a-InGaZnO4 model prepared by cooling at 270 K/ps, O atom (bonded to 3 In and 1 Ga; 3.32 Å from the defect) at interstitial H (charge -1; as H on metal; nearest metals In at 1.8 Å, In at 1.9 Å, In at 2.6 Å, Zn at 3.2 Å and In at 3.6 Å) by DFT-r2SCAN (remark: not checked against measurements; a learned potential made the glass; usually not the lowest form at this charge; without the cell's charged background, about 0.2 eV higher per unit of positive charge; with the core hole its sign may differ) -> initial-state O 1s binding-energy shift (relative to its element's mean in the defect-free film) 0.52 eV, initial-state O 1s binding-energy shift (relative to the same atom without the defect) 0.07 eV